Crystal	Symmetry	System	Theory	Mean atomic volume [Å^3/atom]
monoclinic Cs2SrMg2S4	C2/m, No. 12	(001) in-plane biaxial strain of +1.6%	MACE-MPA-0+D3(BJ) (machine-learned potential)	29.9
orthorhombic VRuO4	Cmmm, No. 65	-	r²SCAN	10.0
Rb4PdPtH4	Cmmm	-	mBEEF	24.9
rhombohedral B2AsP	R3m, No. 160	4/4 superlattice	GGA-PBEsol	12.5
tetragonal BaAu2GaGe	I-4m2, No. 119	(110) in-plane biaxial strain of -2.25%	rev-vdW-DF2	23.3
KPSSe2	Immm	-	PET-OMAD-S (machine-learned potential)	27.5
BaB2GeO6	R-3	+1.5% uniaxial strain along [0001]	r2SCAN+D3(BJ)	11.7
hexagonal BaHOI	P63mc, No. 186	-	GGA-PBEsol	25.3